{"formula": "low-density amorphous InGaZnO4 (5.24 g/cm³)", "case": "O atom (bonded to 1 In, 1 Ga and 1 Zn; 3.51 Å from the defect) at interstitial H (charge +1; as a hydroxyl; nearest metals Zn at 2.4 Å, In at 2.6 Å, In at 2.9 Å, In at 3.1 Å and Ga at 3.2 Å)", "xc": "LAK on r2SCAN geometries", "remark": "such values missed their lab check; a learned potential made the glass", "¹⁷O QCC (C_Q) [MHz]": 5.20}
{"formula": "a-InGaZnO (In:Ga:Zn = 3:1:2)", "case": "O atom (bonded to 1 In and 2 Zn; 3.09 Å from the defect) at an O vacancy holding two H (charge +2; as one H on metal and a hydroxyl; the missing O was bonded to 2 In and 1 Ga; nearest metals In at 2.1 Å, In at 2.4 Å, Ga at 2.4 Å, Ga at 3.2 Å and Zn at 3.5 Å)", "xc": "r²SCAN", "remark": "such values missed their lab check; a learned potential made the glass", "¹⁷O QCC (C_Q) [MHz]": 3.02, "EFG asymmetry parameter η": 0.55}
{"formula": "a-InGaZnO (In:Ga:Zn = 2:1:1)", "case": "O atom (bonded to 1 In, 1 Ga and 2 Zn at 1.91 to 2.16 Å), non-defective cell, melt-quench realization 3", "xc": "r2SCAN with semicore states", "remark": "such values missed their lab check; a learned potential made the glass", "¹⁷O QCC (C_Q) [MHz]": -3.04}
{"formula": "amorphous In-Ga oxide (In:Ga = 2:1)", "case": "O atom (bonded to 2 In and 1 Ga; 3.49 Å from the defect) at interstitial H (charge -1; as H on metal; nearest metals In at 1.9 Å, In at 2.0 Å, In at 2.4 Å, Ga at 2.7 Å and Ga at 3.2 Å)", "xc": "HSE06 on r2SCAN geometries", "remark": "such values missed their lab check; a learned potential made the glass; usually not the lowest form at this charge", "¹⁷O QCC (C_Q) [MHz]": 6.36}
{"formula": "amorphous In-Ga-Zn oxide (In:Ga:Zn = 2:1:2)", "case": "O atom (bonded to 4 In; 2.47 Å from the defect) at an O vacancy (charge +2; the missing O was bonded to 3 In; nearest metals In at 2.5 Å, In at 2.5 Å, In at 2.5 Å, In at 3.3 Å and Zn at 3.4 Å)", "xc": "r²SCAN", "remark": "such values missed their lab check; a learned potential made the glass; includes a lasting rearrangement of the glass", "¹⁷O QCC (C_Q) [MHz]": 2.79, "EFG asymmetry parameter η": 0.88}